DFT results

At the optB88-vdW level, KCuF2 (P4/mmm) shows an atomic volume of 15 Å³ per atom.